crystal & space group & system & method & remark & result \\
\hline
cubic MnO6Sr2Ti & Fm-3m, no. 225 & N substitutional on O, 1/24 substitution & DFT-LDA & not the ground state; doubtful: the moment doesn't fit the electron count, so bands are partly filled on this k-mesh & total spin magnetic moment of the cell 10.23 μB; maximum atom-resolved spin moment 2.415 μB \\
In6S2Se3Te & - & P substitutional on S in a sheet, 1/6 substitution & PBE+D4 & - & total spin magnetic moment of the cell 1 μB; maximum atom-resolved spin moment 0.494 μB \\
NaBaCeAsO6 & F-43m & neutral Ce-on-Ba antisite, 40-atom cell & GGA-PBEsol & doubtful & total spin magnetic moment of the cell 2 μB \\
monoclinic Al4InN6Sc & Cm, no. 8 & Cd substitutional on Al (site 2 of 2), with 25% cadmium & GGA-PBEsol & doubtful: the moment doesn't fit the electron count, so bands are partly filled on this k-mesh & total spin magnetic moment of the cell 0.585 μB; maximum atom-resolved spin moment 0.108 μB \\
trigonal Mg2O3Zn & P-3m1, no. 164 & neutral Mg-site vacancy, calculated in a cell of 24 atoms & GGA-PBE & - & total spin magnetic moment of the cell 2.001 μB; maximum atom-resolved spin moment 0.244 μB \\
trigonal ordered InSe0.5S0.5 & P3m1, no. 156 & Zn substitutional on In (site 3 of 4), 1/16 substitution & PBE+D3(BJ) & doubtful: the moment doesn't fit the electron count, so bands are partly filled on this k-mesh & total spin magnetic moment of the cell 0.556 μB; maximum atom-resolved spin moment 0.031 μB \\
rhombohedral Bi2FeO6Sc & R3, no. 146 & Cl substitutional on O (site 1 of 2), with 16.7% chlorine & rev-vdW-DF2+U & not the ground state & total spin magnetic moment of the cell 4 μB; maximum atom-resolved spin moment 3.715 μB \\
trigonal ordered WS0.75Se0.75Te0.5 & P3m1, no. 156 & Bi substitutional on Te (site 1 of 2), 1/6 substitution & rev-vdW-DF2 & doubtful: the moment doesn't fit the electron count, so bands are partly filled on this k-mesh & total spin magnetic moment of the cell 0.590 μB; maximum atom-resolved spin moment 0.087 μB \\
Sn2SO3 & R-3m & neutral Sn vacancy (6-fold site), 24-atom cell & SCAN & - & total spin magnetic moment of the cell 4 μB; maximum atom-resolved spin moment 0.638 μB \\
spinel CoO4V2 & - & neutral Li interstitial, calculated in a cell of 28 atoms & r²SCAN & doubtful: the result may have an error that comes from the set-up or the analysis & total spin magnetic moment of the cell 27.76 μB \\
2H-molybdenum disulfide & P6_3/mmc, no. 194 & Bi substitutional on S, (0001)-oriented, in-plane biaxial strain of +3.6%, 1 of 16 sites doped & HSE & doubtful & total spin magnetic moment of the cell 0.500 μB; maximum atom-resolved spin moment 0.107 μB \\
orthorhombic ordered Hf0.25Zr0.75O2 & Pmm2, no. 25 & N substitutional on O (site 5 of 6), 1/16 substitution & GGA-PBEsol & - & total spin magnetic moment of the cell 1 μB \\
trigonal ordered GaTe0.5Se0.5 & P3m1, no. 156 & neutral Ga-on-Te antisite defect (site 1 of 2), calculated in a cell of 32 atoms & revPBE+D3(BJ) & doubtful: the moment doesn't fit the electron count, so bands are partly filled on this k-mesh & total spin magnetic moment of the cell 0.556 μB; maximum atom-resolved spin moment 0.184 μB \\
3C-silicon carbide & - & P substitutional on C, 1/16 substitution & HSE & doubtful & total spin magnetic moment of the cell 0.250 μB; maximum atom-resolved spin moment 0.005 μB \\
cubic Co2Hf & Fd-3m, no. 227 & Zn substitutional on Co, 1/16 substitution & GGA-PBEsol & doubtful & total spin magnetic moment of the cell 5.3 μB \\
trigonal ordered W0.5Mo0.5S1.5Se0.5 & P3m1, no. 156 & Bi substitutional on S (site 2 of 3), with 3.7% bismuth & HSE & doubtful: the k-mesh, or the interpolation on it, may be too coarse & total spin magnetic moment of the cell 1 μB; maximum atom-resolved spin moment 0.204 μB \\
triclinic ordered In0.4Ga0.6Sb & P1, no. 1 & neutral Ga-site vacancy (site 2 of 3), calculated in a cell of 30 atoms & r2SCAN+D3(BJ)-ATM & doubtful & total spin magnetic moment of the cell 1 μB; maximum atom-resolved spin moment 0.115 μB \\
GaSb (gallium antimonide) & - & neutral Sb-on-Ga antisite defect, calculated in a cell of 32 atoms & GGA-PBE & doubtful & total spin magnetic moment of the cell 0.500 μB; maximum atom-resolved spin moment 0.036 μB \\
rhombohedral AlCInTe & R3m, no. 160 & neutral In-site vacancy, calculated in a cell of 28 atoms & GGA-PBEsol & - & total spin magnetic moment of the cell 3 μB; maximum atom-resolved spin moment 0.232 μB \\
H4MgZnO4 & C2/m & Cu substituting for Mg, 1 in 4 & PBE+D3(BJ) & - & total spin magnetic moment of the cell 1 μB; maximum atom-resolved spin moment 0.643 μB \\
cubic H6LiSrTi & F-43m, no. 216 & neutral Sr-site vacancy, calculated in a cell of 36 atoms & GGA-PBEsol & - & total spin magnetic moment of the cell 2 μB; maximum atom-resolved spin moment 0.322 μB \\
trigonal Al2As2GaP & P3m1, no. 156 & neutral Cu interstitial, calculated in a cell of 24 atoms & rev-vdW-DF2 & doubtful & total spin magnetic moment of the cell 0.005 μB; maximum atom-resolved spin moment 0.000 μB \\
Cd2Zn3S5 & Cm & Tl substituting for Cd (site 1 of 2), 1 in 6 & AM05 & doubtful: the moment doesn't fit the electron count, so bands are partly filled on this k-mesh & total spin magnetic moment of the cell 0.776 μB; maximum atom-resolved spin moment 0.196 μB \\
rhombohedral La2NiO6Zn & R-3, no. 148 & neutral La-on-Ni antisite defect, calculated in a cell of 40 atoms & r2SCAN+rVV10 & - & total spin magnetic moment of the cell 1 μB; maximum atom-resolved spin moment 0.086 μB \\